Computed values

When PtAgCuNi [Pmmm, No. 47] (on the lattice of PtAgCuAl) is calculated with r²SCAN, the mean Fermi velocity is 3.544 10⁵ m/s, the spin polarisation near the Fermi level is -51.25 % and the largest spin moment on one atom is 0.601 μB.